Computed values

DFT (PBEsol) gives the tungsten molybdenum oxide WMoO₆ (Cmmm) a volume of 15 Å^3/atom.
DFT (PBE) predicts that SrCa₂Zr₂Nb₂O₁₂ (R-3m) has a volume of 14 Å^3/atom.